Simulation summary

Crystal & System & Method & Remark & Result \\
\hline
bare NiAl(110) & O atom (in CO; bonded to C) of reacted COS (split into CO (on Ni) and S (on Al and Ni)), coverage 1.08 per nm² & PBEsol ΔSCF on r²SCAN+rVV10 geometries & not checked against measurements; other products may be lower & O 1s binding energy shift relative to O bonded to C in gas-phase COS (work function of the adsorbate-free surface added) -3.17 eV \\
pristine TiN(100) & O atom (bonded to Ru, and to Ti of the surface; one of 4 alike) of intact adsorbed RuO4, coverage 0.86 per nm² & PBEsol ΔSCF on r²SCAN+rVV10 geometries & not checked against measurements; partly dissociated, with a bond stretched by over 18% & O 1s binding energy shift relative to O bonded to Ru in gas-phase RuO4 (work function of the adsorbate-free surface added) -6.96 eV \\
a-InGaZnO4 (low density, 4.75 g/cc) & O atom (neighbours Ga at 1.84 Å (which has 4 O), In at 2.12 Å (5 O), In at 2.12 Å (5 O)), defect-free, quenched sample 5 & r²SCAN ΔSCF & not checked against measurements; a learned potential made the glass & O 1s core-level binding energy shift relative to the O average in the defect-free film -0.05 eV \\
a-InGaZnO (In:Ga:Zn = 5:1:6) & O atom (neighbours Zn at 1.95 Å (which has 4 O), Zn at 1.98 Å (4 O), Zn at 1.99 Å (3 O), Zn at 2.00 Å (4 O); 2.34 Å from the defect) at an O vacancy (charge 0; the missing O was bonded to 1 In and 3 Zn; nearest metals In at 1.5 Å, Zn at 1.8 Å, Zn at 1.9 Å, Zn at 2.6 Å and Zn at 3.0 Å) & HSE06 ΔSCF on r²SCAN geometries & not checked against measurements; a learned potential made the glass & O 1s core-level binding energy shift relative to the O average in the defect-free film 0.36 eV \\
amorphous indium-zinc oxide (5:1 In:Zn) & O atom (neighbours Zn at 2.05 Å (which has 4 O), In at 2.09 Å (6 O), In at 2.09 Å (6 O), In at 2.19 Å (6 O)), defect-free, quenched sample 2 & LAK ΔSCF on r²SCAN geometries & not checked against measurements; a learned potential made the glass & O 1s core-level binding energy shift relative to the O average in the defect-free film 0.04 eV \\
a-InGaZnO (In:Ga:Zn = 3:1:2) & O atom (neighbours Zn at 1.95 Å (which has 4 O), In at 2.04 Å (5 O), In at 2.08 Å (5 O); 3.53 Å from the defect) at an O vacancy holding one H (charge -1; as H on metal; the missing O was bonded to 1 In, 1 Ga and 2 Zn; nearest metals Zn at 1.9 Å, Ga at 1.9 Å, Zn at 2.4 Å, In at 3.2 Å and Ga at 3.4 Å) & LAK ΔSCF on r²SCAN geometries & not checked against measurements; a learned potential made the glass; it may ionize in a larger cell; metals trap two of the electrons, and in HSE06 such forms are almost never as stable as charge +1; without the cell's charged background, about 0.2 eV higher per unit of positive charge & O 1s core-level binding energy shift relative to the O average in the defect-free film -0.51 eV \\
a-InGaZnO (In:Ga:Zn = 1:3:2) & O atom (neighbours Ga at 1.88 Å (which has 5 O), In at 2.10 Å (5 O), In at 2.18 Å (6 O)), defect-free, quenched sample 3 & HSE06 ΔSCF on r²SCAN geometries & not checked against measurements; a learned potential made the glass & O 1s core-level binding energy shift relative to the O average in the defect-free film -0.11 eV \\
OH-terminated m-HfO2(-111) (terminal OH: 2.3 nm⁻², bridging OH: 2.3 nm⁻²) & O atom (bonded to C, and to Hf of the surface) of intact adsorbed benzaldehyde, coverage 0.76 per nm² & r²SCAN ΔSCF on r²SCAN+rVV10 geometries & not checked against measurements & core-level O 1s binding-energy shift (relative to O bonded to C in gaseous benzaldehyde) 0.57 eV; initial-state part of the O 1s shift (relative to O bonded to C in gaseous benzaldehyde) 1.88 eV; final-state (screening) part of the O 1s shift (relative to O bonded to C in gaseous benzaldehyde) -1.31 eV \\
α-aluminum oxide & silicon dopant on an aluminum site neighboring a nitrogen dopant on an oxygen site, charge 0, atom: O with 1 Si at 1.79 Å and 3 Al at 1.91 to 2.05 Å, 1.8 Å from the defect & PBEsol ΔSCF on r²SCAN geometries & such values missed their lab check & O 1s core-level shift relative to the perfect crystal 0.35 eV \\
C-type yttria & oxygen interstitial, charge -2, atom: O with 4 Y at 2.22 Å and 6 O at 2.63 to 2.68 Å, part of the defect & PBEsol ΔSCF on r²SCAN geometries & such values missed their lab check & O 1s core-level shift relative to the perfect crystal -1.33 eV \\
a-InGaZnO (In:Ga:Zn = 1:1:2) & O atom (neighbours Zn at 2.00 Å (which has 4 O), In at 2.17 Å (5 O), In at 2.27 Å (5 O), In at 2.28 Å (5 O); 2.82 Å from the defect) at an O vacancy (charge +2; the missing O was bonded to 1 In, 1 Ga and 2 Zn; nearest metals Zn at 1.8 Å, In at 2.3 Å, Zn at 2.5 Å, Zn at 3.0 Å and Ga at 3.1 Å) & HSE06 ΔSCF on r²SCAN geometries & not checked against measurements; a learned potential made the glass; includes a lasting rearrangement of the glass; without the cell's charged background, about 0.2 eV higher per unit of positive charge & O 1s core-level binding energy shift relative to the O average in the defect-free film -0.39 eV \\
Si(110)–SiO2 interface & O atom (bonded to 2 Si at 1.63 to 1.64 Å with an angle of 125°; 2.5 Å from the defect's centre; 1.1 Å into the amorphous SiO2 from the interface) at interstitial H (charge +1; 1.4 Å into the Si from the interface) in a stack & PBEsol ΔSCF on HSE06 geometries & atoms' shifts narrowly missed their lab check; one small model of the interface & O 1s core-level shift relative to the same atom in the defect-free structure 0.60 eV; O 1s chemical shift due to initial-state effects, relative to the same atom in the defect-free system 0.62 eV; final-state term of ΔE_B(O 1s) relative to the same atom in the defect-free model -0.02 eV \\
(101) face of alpha-cristobalite SiO2 carrying 4.9 hydroxyls per square nanometre as single silanols & O atom (in C3H9O3Si; bonded to C and Si; accepting an H bond from O; one of 3 alike) of the adsorbed product of the step O-H* + SiPh(OMe)3 → O-Si(OMe)3* + C6H6, coverage 0.61 per nm² & HSE06 ΔSCF on r²SCAN+rVV10 geometries & not checked against measurements; the product may have lower forms & core-level O 1s binding-energy shift (relative to O bonded to C and Si in gaseous SiPh(OMe)3) 0.70 eV \\
a-InGaZnO (In:Ga:Zn = 2:1:1) & O atom (neighbours Zn at 2.03 Å (which has 3 O), Zn at 2.04 Å (4 O), In at 2.19 Å (5 O), In at 2.23 Å (6 O); 2.52 Å from the defect) at interstitial H (charge -1; as H on metal; nearest metals Zn at 1.7 Å, In at 2.0 Å, Ga at 2.7 Å, In at 3.2 Å and In at 3.3 Å) & LAK ΔSCF on r²SCAN geometries & not checked against measurements; a learned potential made the glass; usually not the lowest form at this charge; without the cell's charged background, about 0.2 eV higher per unit of positive charge & O 1s core-level binding energy shift relative to the O average in the defect-free film -0.89 eV \\
pristine p(2×2)-reconstructed Si(100) with buckled dimers & O atom (bonded to H and C) of intact adsorbed acetic acid, coverage 0.85 per nm² & r²SCAN ΔSCF on r²SCAN+rVV10 geometries & not checked against measurements & O 1s BE shift (ref. O bound to H and C in AcOH gas) -2.94 eV; initial-state part of the O 1s shift (relative to O bonded to H and C in gaseous AcOH) -0.46 eV; final-state (screening) part of the O 1s shift (relative to O bonded to H and C in gaseous AcOH) -2.48 eV \\
a-InGaZnO (In:Ga:Zn = 1:4:1) & O atom (neighbours Ga at 1.83 Å (which has 5 O), Ga at 1.86 Å (4 O), Zn at 2.06 Å (5 O)), defect-free, quenched sample 1 & r²SCAN ΔSCF & not checked against measurements; a learned potential made the glass & O 1s core-level binding energy shift relative to the O average in the defect-free film -0.25 eV \\